Computed values

Calculations on the silylation channel of the gas-phase MoOCl₃ + Si₂H₆ reaction leading to MoO(SiH₃)Cl₂ + SiH₃Cl with transition-state theory with Eckart tunneling on PBE0-D3(BJ)//ωB97X-D3(BJ) (remark: not checked against measurements) yield a log10 k_HPL at 100 °C (k in cm³/molecule/s) of -26.6, a log10 k_HPL at 200 °C (k in cm³/molecule/s) of -24.3, a log10 k_HPL at 300 °C (k in cm³/molecule/s) of -22.7 and a log10 k_HPL at 400 °C (k in cm³/molecule/s) of -21.5.
With scalar-relativistic LDA, we obtain for an isolated pair of neutral H and I atoms (lowest electronic state found, relative to the separate atoms) (remark: not checked against measurements) a pair potential V(r) at r = 1.2 Å of -0.585 eV and a pair potential V(r) at r = 1.3 Å of -2.347 eV.
With ωB97M-V/SMD//B3LYP-D4, we obtain for the aqueous cleavage of the Si-O bond of Si-OH at a corner of the cage Si4O6, whose other corners bear H (a cluster model of SiO2) by F⁻ (3 further explicit waters, etchant at 1 mol/L, associative path) (remark: this method missed its lab check) an electronic energy of the reactant complex relative to the isolated reactants of -59.7 kJ mol⁻¹, an electronic energy change from the separated reactants to the first transition state (forming the Si-F bond) of -41.8 kJ mol⁻¹, an Eel(INT1, adduct) − Eel(separated reactants) of -81.7 kJ mol⁻¹, an electronic energy of the second transition state (formation of the Si–O bond) with respect to the isolated reactants of -58.6 kJ mol⁻¹, a ΔE_elec of INT2 (adduct) vs. separated reactants of -70.7 kJ mol⁻¹ and a relative electronic energy of TS3 (transfer of 3 H, separated reactants = 0) of -25.6 kJ mol⁻¹.
With r²SCAN on r²SCAN+rVV10 geometries, we obtain for an N atom (in C4H12N, which has no bond to the surface; bonded to 3 H and C; donating 2 H bonds to O) of reacted BuNH2 (turned into C4H12N (with H from the slab, with no bond to the surface)) on hydroxylated anatase TiO₂(001) at a terminal OH coverage of 4.7 nm⁻² (coverage 0.78 per nm²) (remark: the real surface's full reconstruction is left out; other products may be lower) a ground-state QTAIM charge of N of -1.24 e, a Q_Bader of N (final state, incl. core-hole charge) of -1.24 e and a ΔN_Bader of the adsorbate (core-hole state minus ground state, overestimates charge transfer) of 0.17.
Calculations on H loss from adsorbed CH₃C(CH₂)CH₃ to give CH₃C(CH)CH₃* and H* on β-Mo₂N(001) with Mo/N termination with RPBE//rev-vdW-DF2 (remark: not checked against measurements) yield a ΔEr (each adsorbed species calculated separately) of 0.09 eV.
Calculations on Rh(110) with one Rh atom 5.2 Å below the surface replaced by N (N relaxes off the site) with RPBE on rescaled rev-vdW-DF2 geometries (remark: the same calculation in rev-vdW-DF2 missed its lab check on pure metals) yield an E_form(N_Rh) with respect to NH₃(g) − 3/2 H₂(g) and solid Rh of 3.55 eV.
Calculations on the undissociated screw dislocation in GaSb (gallium antimonide) (F-43m) (Burgers vector 1/2⟨110⟩, line along ⟨110⟩, core structure: glide set, reconstructed with a double period, dipole array with cores 21 Å apart) with HSE06 on r²SCAN geometries (remark: the same calculation in r2SCAN missed its lab check; the lowest core is split in two, so its energy depends on the cell) yield a core energy relative to the lowest-energy core structure in r2SCAN of 0.049 eV/Å.
Calculations on ScRh3 (Pm-3m) with TASK (remark: not checked against measurements) yield a Fermi surface area (both spin channels included) of 38.6 Å⁻², a Fermi velocity averaged over the Fermi surface of 5.88 ×10⁵ m/s and a g(EF), electronic density of states per atom at the Fermi level of 0.787 states/(eV atom).
With HSE, we obtain for a substitutional Mg impurity at the Cu site in cuprite (cuprous oxide) (in its lowest form at each charge) (remark: not checked against measurements) a change in defect formation energy at -1.5% volumetric strain under hydrostatic deformation, charge state +1, Fermi level at the VBM of -114 meV, a change in defect formation energy at +1.5% volumetric strain under hydrostatic deformation, charge state +1, Fermi level at the VBM of 92 meV, a ΔEf at -2% biaxial strain in the (001) plane, lowest-energy defect orientation, q = +1, EF = E_VBM of -64 meV, a ΔEf at +2% biaxial strain in the (001) plane, lowest-energy defect orientation, q = +1, EF = E_VBM of 102 meV, a formation energy at -1% strain under [110] uniaxial stress relative to the unstrained crystal, charge state +1, energetically most favourable orientation, Fermi level at the valence band maximum of -8 meV and a formation energy at +1% strain under [110] uniaxial stress relative to the unstrained crystal, charge state +1, energetically most favourable orientation, Fermi level at the valence band maximum of 18 meV.
With RPBE//rev-vdW-DF2, we obtain for Al(N(CH₃)₂)Br₂(ad) → AlBr₂(ad) + N(CH₃)₂(ad) on γ-TiAl(110) (Al termination) (remark: this method puts whole depositions too far uphill) a ΔEr (each adsorbed species calculated separately) of 0.24 eV.
Calculations on the reaction cyclo[CH(O)CHCHCHCH]* → cyclo[CCHCH(O)CHCH]* + H* on Ru(10-11) with rev-vdW-DF2 yield a TS C···H distance (bond cleavage) of 1.63 angstrom, an imaginary frequency of the transition state (magnitude, rigid slab) of 857 cm⁻¹, a Bader charge on the adsorbate in the transition state (net) of -1.00 e and a zero-point energy contribution to the forward activation barrier of -0.18 eV.
Calculations on a free-standing 1.07 nm thick (001) film of Al3Ti (I4/mmm) (D022 structure, 5 atomic layers, both faces Al-terminated) with r²SCAN (remark: this method missed its lab check on elements' work functions) yield a work function Φ of 4.23 eV.
With one-shot HSE06 on r²SCAN+rVV10 orbitals and geometries, we obtain for a free-standing (101) film of 8 cation layers cut from polar orthorhombic (Pca21) HfO2 (polar axis c, with 1 HCl taken up on each face per 36 Å² cell) (remark: not checked against measurements) a bulk energy of the parent phase with respect to monoclinic P21/c bulk of 71.9 meV per cation.
With rev-vdW-DF2, we obtain for Mo(CH₂CHCH₂)₃ adsorbed on the Mo (110) facet (remark: this method missed its lab check) a formation energy with Mo(s), CH₄(g) and H₂(g) as reference states of 5.53 eV.
Calculations on a cluster of 4 Mn atoms on a MoS₂ monolayer (unreacted with the surface) with r²SCAN+rVV10 (remark: this method missed its lab check; rests on an intact structure that is metastable against reacting with the surface; its magnetic state differs between methods) yield an energy of the heaped or upright form less the flat-lying form of -0.22 eV.
Calculations on the gas-phase reaction MoOCl4 + cyclo[CH2SiH2CH2SiH2] → MoO(CH2SiH2CH2SiH2Cl)Cl3 (second reactant: a molecular model of a carbosilane ring of two Si; surface modeled: a low-k organosilicate) with ωB97M-V//ωB97X-D3(BJ) (ωB97X-V for some structures) yield an Eckart transmission coefficient for the highest-energy transition state at 100 °C of 1, an Eckart transmission coefficient for the highest-energy transition state at 200 °C of 1, an Eckart transmission coefficient for the highest-energy transition state at 300 °C of 1 and an Eckart transmission coefficient for the highest-energy transition state at 400 °C of 1.
With r²SCAN on r²SCAN+rVV10 geometries, we obtain for the reaction Si-O + HF → Si-F + H-O of one molecule with one Si-O bond in organosilicate glass (SiCOH) with two methyl groups to three Si (modelled as Si27C18O45H54) (lowest found in a search over such bonds) (remark: the same calculation in r2SCAN+rVV10 missed its lab check on reaction energies; the glass is a bond-switching model) a product-state energy with the free molecule plus empty glass as the zero of energy (negative = more stable) of -0.70 eV.
With ωB97M-V//ωB97X-D3(BJ), we obtain for gaseous HfCl2(NMe2) (name: dichloro(dimethylamido)hafnium) a Hf 5d contribution to the hole orbital after ionisation without geometry relaxation of 61 %, a Hf 6s contribution to the hole orbital after ionisation without geometry relaxation of 32 %, a share of the vertical-ionization hole orbital not accounted for by the isolated atoms' occupied shells of 6 % and an rms radius of the orbital vacated by ionization without geometry relaxation of 1.6 angstrom.
Calculations on an O atom (neighbours Zn at 1.97 Å (which has 4 O), In at 2.17 Å (6 O), Zn at 2.22 Å (5 O), In at 2.26 Å (6 O); 2.48 Å from the defect) with the most spin in its sphere at interstitial H (charge 0; as H on metal; nearest metals Zn at 1.7 Å, Zn at 1.8 Å, Ga at 2.9 Å, Zn at 3.4 Å and Zn at 3.5 Å) in amorphous InGaZnO4 (cooled at 3 K/ps) with HSE06 on r²SCAN geometries (remark: a learned potential made the glass; this form is never the stable one in HSE06) yield a s-like net spin within the atom's PAW radius of 0.006 electrons and an α minus β p-electron population in the atom's PAW sphere of 0.219 electrons.
With PBE0-D3(BJ)/SMD//B3LYP-D4 with no outer waters, we obtain for the aqueous half-reaction [MoO2Cl(OH)2]²⁻ + H2O + H⁺ + e⁻ ⇌ [MoCl(OH)5]²⁻ (remark: the same calculation in ωB97M-V/SMD missed its lab check; the method's mean absolute error on like measurements is 0.38 V) a standard half-cell reduction potential versus SHE of -0.38 V.
With B3LYP-D4/C-PCM, we obtain for the first transition state in the aqueous cleavage of the Si-F bond of Si(SiH3)3-F (a cluster model of silicon after a halogen's etch) by water (3 further explicit waters, in pure water, associative path; at this point: Si-O forms and 2 H transfers) a r(Si–F_leaving) of 1.845 angstrom, a magnitude of the imaginary frequency ν‡ of 369 cm⁻¹, a Si-O distance (forming bond) of 1.882 angstrom and a ∠(forming bond, bond to LG) of 177 °.
With LAK on r²SCAN geometries, we obtain for an O atom (bonded to 1 In, 1 Ga and 2 Zn; 3.02 Å from the defect) at an O vacancy holding one H (charge -1; as H on metal; the missing O was bonded to 1 In, 1 Ga and 2 Zn; nearest metals Zn at 1.9 Å, Zn at 1.9 Å, In at 2.5 Å, Ga at 2.9 Å and In at 3.4 Å) in a-In–Ga–Zn–O with cation ratio In:Ga:Zn = 1:1:2 (remark: such values missed their lab check; a learned potential made the glass; it may ionize in a larger cell; metals trap two of the electrons, and in HSE06 such forms are almost never as stable as charge +1; includes a lasting rearrangement of the glass) a C_Q (e²qQ/h) of ¹⁷O of 3.28 MHz.
Calculations on V_O in amorphous Ga-Zn-O (Ga:Zn = 5:1 at. ratio) (174-atom sample no. 4) with HSE (remark: a learned potential made the glass; not checked against measurements) yield an Em (long-range, from the deepest site), q = +2 of 1.41 eV.
Calculations on the reaction [C4H10O3Si]H* + Ru(EtCp)2 → [C4H10O3Si]Ru(EtCp)* + EtCpH (Ru(EtCp)2 = bis(ethylcyclopentadienyl)ruthenium) at a full inhibitor layer of butyltrihydroxysilane (bound by Si(nBu)(OH)3 → SiC4H11O3* + ½ H2; 5.6 per nm²) on TiN(100) (clean surface) (1.78 nm² cell) with rev-vdW-DF2//r²SCAN+rVV10 (remark: not checked against measurements; from a constrained structure, not a true saddle) yield an apparent activation energy relative to the separated reactants of 8.52 eV.